| Formula | Case | Theory | Si-Si distance at the transition state (a bond that the reaction forms) [Å] | H-Si distance at the transition state (a bond that the reaction forms) [Å] | Si-H distance at the transition state (a bond that the reaction breaks) [Å] | Lower bound on the transition state's imaginary frequency [cm-1] | Zero-point correction to the transition-state energy (relative to the separated reactants) [eV] |
|---|---|---|---|---|---|---|---|
| bare Si(100), with buckled dimers (p(2×2)) | reaction SiH4 → SiH3* + H*, 1.18 nm² cell | r²SCAN+rVV10 | 2.80 | 1.61 | 1.71 | 168 | 0.01 |